Simulation summary

Q: What does DFT (r2SCAN) give for O6RhSr2Ta [Fm-3m]?
A: The volume is 12.6 Å³ per atom.

Task: estimate the DFT (r2SCAN) result for Ir4Si3Sr [P4/mmm] (remark: metallic, and in good metals electrons carry most of the heat).
Answer: bulk over shear modulus 1.63, longitudinal sound speed 4.62 km/s, transverse sound speed 2.68 km/s, mean sound speed 2.98 km/s, Debye temperature 348 K and minimum lattice thermal conductivity 0.85 W/(m K)

Q: What does r2SCAN+rVV10 shifted to the HSE06 gap give for Na3Bi2PuTe6 [C2/m]?
A: The refractive index at long wavelengths is 2.95, the electronic permittivity is 8.69, the refractive index at 589 nm is 3.34, the birefringence at long wavelengths is 0.222, the birefringence at 589 nm is 0.366 and the onset of direct absorption at 1 per μm is 2.18 eV.

Task: estimate the DFT (r2SCAN) result for Zr9Pd11 [I4/m].
Answer: volume 18.4 Å³ per atom

Task: estimate the DFT (r2SCAN) result for Ge2IrMnYb [I-4m2].
Answer: mean Bader basin volume (Yb) 15.7 Å³, mean Bader basin volume (Mn) 12.2 Å³, mean Bader basin volume (Ir) 22.6 Å³ and mean Bader basin volume (Ge) 18.5 Å³

Task: estimate the DFT (r2SCAN) result for MgCu4Zn2 [I4/mmm].
Answer: nearest neighbours (Zn–Zn) 2.42 Å, nearest neighbours (Cu–Cu) 2.44 Å and nearest neighbours (Mg–Cu) 2.69 Å

Q: What does r2SCAN+rVV10 give for Cl2IRbSn [P2_1/m]?
A: The hole mass (along a) is 0.19 m_e, the hole mass (along b) is 10 m_e and the hole mass (normal to the ab plane) is 34 m_e.

Task: estimate the DFT (r2SCAN) result for LiU2PuS4 [P2/m].
Answer: mean Bader charge (Li) 0.91 e, mean Bader charge (U) 1.69 e, mean Bader charge (Pu) 1.51 e and mean Bader charge (S) -1.45 e

Task: estimate the DFT (r2SCAN) result for CuMgPt6 [Fm-3m].
Answer: plasma frequency 6.17 eV, rms Fermi velocity 5.25 ×10⁵ m/s and resistivity times mean free path 7.54 ×10⁻¹⁶ Ω m²

Task: estimate the DFT (r2SCAN) result for lanarkite-type O5Pb2Se.
Answer: nearest neighbours (Se–O) 1.65 Å and nearest neighbours (Pb–O) 2.29 Å

Task: estimate the DFT (r2SCAN) result for VMn2Ru3 [P4/mmm].
Answer: plasma frequency 3.52 eV, rms Fermi velocity 4.14 ×10⁵ m/s, resistivity times mean free path 18.1 ×10⁻¹⁶ Ω m², lowest plasma frequency 2.29 eV, highest plasma frequency 3.99 eV and resistivity times mean free path along best axis 13.7 ×10⁻¹⁶ Ω m²

Q: What does DFT (r2SCAN) give for ScRhAu2 [P4/mmm]?
A: The states at the Fermi level per eV per atom of its element (Sc 3d) is 0.088, the states at the Fermi level per eV per atom of its element (Rh 4d) is 0.052 and the states at the Fermi level per eV per atom of its element (Au 5d) is 0.068.